First-principles data

VRh8Ga2 in C2/m by r2SCAN -> width of hyperbolic range 0.00 eV, mean interband ε2 from 800 to 2500 nm 90
Ni2IrInB in P4/mmm by r2SCAN -> mean Bader basin volume (Ni) 11.6 Å³, mean Bader basin volume (Ir) 18.3 Å³, mean Bader basin volume (In) 15.0 Å³, mean Bader basin volume (B) 6.7 Å³
MgHfRh2 in Fm-3m by r2SCAN -> permittivity at 633 nm (ε1) -6.8, permittivity at 633 nm (ε2) 8.7
SrCuAgSb2 in I-4m2 by r2SCAN+rVV10 -> states at Fermi level with spin-orbit coupling 0.38 per eV per atom
CaLaIrGa in Amm2 by r2SCAN -> colour CIELAB (L*) 78, colour CIELAB (a*) 2, colour CIELAB (b*) 2, colour CIELAB (C*) 3
BaCaAsF in P4/nmm by r2SCAN+rVV10 -> formation energy -2.40 eV per atom
TlGaOSe in Pca2_1 by r2SCAN+rVV10 -> electrons per atom (filled shells, Tl 6s) 1.8, band centre from the valence band top (filled shells, Tl 6s) -4.63 eV, electrons per atom (filled shells, Tl 6p) 1.0, band centre from the valence band top (filled shells, Tl 6p) -2.71 eV, electrons per atom (filled shells, Ga 4s) 0.7, band centre from the valence band top (filled shells, Ga 4s) -7.58 eV
HfVRh6 in P4/mmm by r2SCAN -> elastic constant (C11) 460 GPa, elastic constant (C12) 116 GPa, elastic constant (C13) 194 GPa, elastic constant (C33) 391 GPa, elastic constant (C44) 186 GPa, elastic constant (C66) 106 GPa
RbTlThBr6 in P-31c by r2SCAN+rVV10 -> mean Bader basin volume (Rb) 29.6 Å³, mean Bader basin volume (Tl) 34.0 Å³, mean Bader basin volume (Th) 21.3 Å³, mean Bader basin volume (Br) 43.1 Å³
Mn4CoIrSi2 in P-4m2 by r2SCAN -> mean Bader charge (Mn) 0.42 e, mean Bader charge (Co) -0.37 e, mean Bader charge (Ir) -1.45 e, mean Bader charge (Si) 0.06 e
K4Mn3Cl10 in I4/mmm by r2SCAN+U+rVV10 shifted to the HSE06 gap -> refractive index at 589 nm (across c) 1.73, refractive index at 589 nm (along c) 1.72
TlAgMnBr6 in P312 by HSE06 -> sizes of the largest moments within atomic spheres (Mn) 4.55 μB